DFT results

r2SCAN meta-GGA predicts that P substituting for B (next to 1 B and 2 C) in YB2C [Pbam] (1 in 16) has a ΔE_sub of 1.43 eV.

HSE06 hybrid DFT predicts that a (110) slab of Al2AsBi [No. 122] (4.3 Å thick film) has a theoretical direct gap E_g,dir of 2.297 eV.